Computed values

Crystal  System  Theory  Remark  Result
amorphous mixed oxide of indium, gallium and zinc in the atomic proportions 3:2:1  Ga atom (neighbours O at 1.84, 1.85, 1.89 and 1.97 Å; nearest metal In at 3.15 Å; 7.52 Å from the defect) at an O vacancy (charge +1; the missing O was bonded to 1 In, 1 Ga and 1 Zn; nearest metals Zn at 2.1 Å, In at 2.4 Å, Ga at 2.4 Å, Ga at 2.6 Å and Zn at 3.2 Å)  HSE06 on r²SCAN geometries  not checked against measurements; a learned potential made the glass; this method's Ga and In couplings were 30 to 70% too small in two measured radicals; the isotropic part lacks core polarization; this form is never the stable one in HSE06  isotropic component of the ⁶⁹Ga hyperfine coupling tensor 61.2 MHz; principal value of A(⁶⁹Ga) with the smallest magnitude 57.6 MHz; principal value of A(⁶⁹Ga) with the second-largest magnitude 57.8 MHz; ⁶⁹Ga HFC tensor principal value of greatest magnitude 68.1 MHz
substitutional Ge at a lattice site 0.7 Å below the stepped Rh(211) surface  -  BEEF-vdW on rescaled rev-vdW-DF2 geometries  the same calculation in rev-vdW-DF2 missed its lab check on pure metals  E_sub (Ge replacing Rh, solid Ge and Rh as references) -1.71 eV; segregation energy E_seg with respect to the same type of site at a depth of 4.5 Å (negative if this site is favoured) -1.11 eV
V_O + 2 H near the a-Al2O3/a-InGa3Zn2O8 interface  1.2 angstroms inside the Al2O3 (amorphous) from interface 1  r²SCAN  one site in one model; the passivant doesn't stay bonded at the defect; its depth differs with its charge; this method missed its lab check  O-H bond length, charge state +4 0.982 Å; O-H stretch harmonic vibrational frequency in the +4 charge state 3363 cm^-1; fundamental O-H stretch frequency (anharmonic), charge state +4 3076 cm^-1; harmonic ν̃(O–D) for defect charge +4 2449 cm^-1; anharmonic O-D stretch wavenumber at charge state +4 2297 cm^-1
e + Ru(CO)4(OH2) → CO + Ru(CO)3(OH2)+ + 2e (dissociative ionization, gas phase)  -  B2GP-PLYP-D3(BJ)//ωB97X-D3(BJ)  not checked against measurements  thermodynamic energy threshold E_thr at 0 K 8.30 eV